compound & space group & case & method & remark & result \\
\hline
W2Mn3Co & R-3m & - & SCAN & - & density of states within about 0.2 eV of the Fermi level 0.980 states/eV per atom \\
RhCo3Ni2 & Amm2 & - & LDA & - & density of states within about 0.2 eV of the Fermi level 1.140 states/eV per atom; spin polarisation near the Fermi level -43.45 %; largest spin moment on one atom 1.714 μB \\
Re & P6_3/mmc & - & GGA-PBEsol & - & density of states within about 0.2 eV of the Fermi level 0.706 states/eV per atom; mean Fermi velocity 5.397 10⁵ m/s \\
Hf2CoNi3Si4 & Cm & under +0.75% shear between [001] and [010] & LDA & - & density of states within about 0.2 eV of the Fermi level 0.688 states/eV per atom \\
HfPd2Te3Se3 & P3m1 & - & WC & - & density of states within about 0.2 eV of the Fermi level 0.386 states/eV per atom \\
Hf3C2 & P4/mbm & - & LDA & doubtful & density of states within about 0.2 eV of the Fermi level 0.620 states/eV per atom \\
UV2 & P6/mmm & - & HSE & - & density of states within about 0.2 eV of the Fermi level 1.034 states/eV per atom; mean Fermi velocity 3.684 10⁵ m/s \\
Ca3IrO6 & Fm-3m & - & AM05 & doubtful: the cells may be in different spin or electronic states, so their differences needn't come from the stated change & density of states within about 0.2 eV of the Fermi level 0.539 states/eV per atom \\
Gd2B3C2 & Cmmm & [001] axis strained by +1.5%, remaining dimensions unchanged & r2SCAN+SOC & - & density of states within about 0.2 eV of the Fermi level 0.260 states/eV per atom; largest spin moment on one atom 6.801 μB; largest orbital moment on one atom, in size 0.008 μB \\
SnSiC2 & R3m & - & SCAN & - & density of states within about 0.2 eV of the Fermi level 0.063 states/eV per atom \\
MnFe3PdNi3 & Imm2 & - & optPBE-vdW & - & density of states within about 0.2 eV of the Fermi level 0.933 states/eV per atom; spin polarisation near the Fermi level -14.17 %; largest spin moment on one atom 2.914 μB \\
Ta8Pb & I4/mmm & - & r2SCAN+rVV10 & - & density of states within about 0.2 eV of the Fermi level 0.939 states/eV per atom \\
Fe2CoNi & P4/mmm & -4.5% biaxial strain in the (110) plane & WC & - & density of states within about 0.2 eV of the Fermi level 1.055 states/eV per atom; mean Fermi velocity 2.561 10⁵ m/s; spin polarisation near the Fermi level -64.40 %; largest spin moment on one atom 2.565 μB \\
Ti4RuPt & P4/mmm & - & GGA-PBEsol & - & density of states within about 0.2 eV of the Fermi level 0.631 states/eV per atom \\
MgNbCo2 & Fm-3m & - & r2SCAN+SOC & - & density of states within about 0.2 eV of the Fermi level 0.407 states/eV per atom; largest spin moment on one atom 0.898 μB; largest orbital moment on one atom, in size 0.024 μB \\
IrNiAg3Pt2 & Cm & lattice fixed to that of IrNiCu2Ag3 & HSE12 & - & density of states within about 0.2 eV of the Fermi level 0.325 states/eV per atom; spin polarisation near the Fermi level -19.93 %; largest spin moment on one atom 0.958 μB \\
Ba4Co & Pm-3m & - & GGA-PBEsol & - & density of states within about 0.2 eV of the Fermi level 1.244 states/eV per atom; shear modulus (Hill average) 9.29 GPa; Young's modulus (Hill average) 22.95 GPa; elastic constant C11 23.15 GPa; elastic constant C12 10.03 GPa; elastic constant C44 11.74 GPa \\
NbMo2Se4Te2 & P3m1 & - & HSE & - & density of states within about 0.2 eV of the Fermi level 0.321 states/eV per atom \\
Sc2NiAlO6 & R3 & - & optB88-vdW & - & density of states within about 0.2 eV of the Fermi level 0.424 states/eV per atom; spin polarisation near the Fermi level 100 %; largest spin moment on one atom 0.754 μB \\
BaCo2Ga2 & I4/mmm & - & r²SCAN & - & density of states within about 0.2 eV of the Fermi level 0.457 states/eV per atom \\
Y8Pd & P-62m & -2.4% (0001) biaxial strain & GGA-PBEsol & - & density of states within about 0.2 eV of the Fermi level 1.174 states/eV per atom; energy relative to the unstrained cell 8.855 meV/atom; mean in-plane stress, positive in tension -2.164 GPa \\
AuPd4 & I4/mmm & - & GGA-PBEsol & - & density of states within about 0.2 eV of the Fermi level 1.716 states/eV per atom; shear modulus (Hill average) 50.08 GPa; Young's modulus (Hill average) 138.6 GPa; elastic constant C11 289.7 GPa; elastic constant C12 129.0 GPa; elastic constant C13 178.7 GPa \\
SnGe3S4 & Pmmm & - & LDA (VWN) & - & density of states within about 0.2 eV of the Fermi level 0.025 states/eV per atom \\
CaBe2Ge2-type YIr2Si2 & - & ε_[001] = -2.4%, uniaxial & vdW-DF-C09 & - & density of states within about 0.2 eV of the Fermi level 0.479 states/eV per atom \\